Simulation summary

formula  space group  case  method  remark  result
ilmenite magnesium metastannate  -  -  DFT-HSE06  -  formation energy -2.13 eV/atom
Ni4Si3  Pmc21  -  DFT-r2SCAN  -  net magnetic moment 0.00 μB/atom
CrGe2  Pnma  double counting: fixed, bands: pbesol, kelvin: 600  PBEsol+DMFT at 600 K with a fixed double counting  -  magnetic ions' share of the states at the poorer edge of the gap by DMFT, taken as 0 if there is no gap or a wide band sets it 0.00 %
Sc6Ni8Pt8Si7  Fm-3m  -  DFT-r2SCAN  the magnetic order is undecided  largest atomic moment 0.05 μB; magnetisation 0.03 T; size of the spin polarisation at Fermi level 1 %